First-principles data

formula; symmetry; theory; remark; energy difference ΔE with respect to the F-43m ordered configuration [meV atom⁻¹]
LuPtBi; P42/mmc; r2SCAN; doubtful: it includes the strain energy of another functional's geometry; 338.2
BaSrHfNbO6; P4/nmm; PBEsol; doubtful: it includes the strain energy of another functional's geometry; -4.033
LiZnN; P4/nmm; HSE06; doubtful: it includes the strain energy of another functional's geometry; 96.94
YScAuGa; P-43m; TPSS; doubtful: it includes the strain energy of another functional's geometry; -8.838
CsKAgInCl6; P4/nmm; PBEsol; doubtful; 33.95
CsRbNaScF6; P4_2/mmc; PBEsol; -; -0.956
LiCuS; P42/mmc; PBE0; doubtful: it includes the strain energy of another functional's geometry; 20.80
BaSrRuTiO6; P4/nmm; PBEsol; doubtful: it includes the strain energy of another functional's geometry; 12.71